First-principles data

| Compound | Space group | Case | Method | Remark | Result |
|---|---|---|---|---|---|
| the Mo vacancy on Si-terminated C11b MoSi2(112) | - | top atoms shifted to the lowest form found in the cut's own cell | r2SCAN + transition-state theory with r2SCAN vibrations | this method missed its lab check on pure metals' adatoms; its lowest form is Si vacancy plus Mo vacancy plus Si adatom; a lower path may exist; a lower form of the defect may exist; may depend on the cell's size; may not be converged with the cell's size; uses lower magnetic states in which it wasn't relaxed; this form of the face wouldn't be stable in equilibrium; an unusually large prefactor, for which the harmonic approximation is untested | log10 of the defect's own diffusion coefficient in cm²/s at 300 °C (along [11-1]) -38.2; log10 of the surface mass-transport diffusivity δD in cm³/s at 100 °C (along [11-1], stoichiometric crystal) -85.0; log10 of the surface mass-transport diffusivity δD in cm³/s at 300 °C (along [11-1], stoichiometric crystal) -57.4; log10 of the surface mass-transport diffusivity δD in cm³/s at 400 °C (along [11-1], stoichiometric crystal) -49.7 |
| the Si vacancy on Si/W-terminated C11b WSi2(110) | - | ideal cut | PBEsol + transition-state theory with r2SCAN vibrations | the same calculation in r2SCAN missed its lab check on pure metals' adatoms; this ideal face wouldn't be stable in equilibrium | log10 of the defect's own diffusion coefficient in cm²/s at 300 °C (across [-110]) -8.0 |
| Al₆Re | Cmcm, No. 63 | rhenium self-interstitial (Reᵢ) | PBEsol + transition-state theory with r2SCAN vibrations | the same calculation in r2SCAN missed its lab check on diffusion in compounds; a lower path may exist | log10 of the defect's own diffusion coefficient in cm²/s at 300 °C (along c) -17.1 |
| Al₃Y | P6₃/mmc, No. 194 | Al_Y-V_Y pair | RPBE + transition-state theory with r2SCAN vibrations | the same calculation in r2SCAN missed its lab check on diffusion in compounds | log10 of the defect's own diffusion coefficient in cm²/s at 300 °C (along c) -23.4 |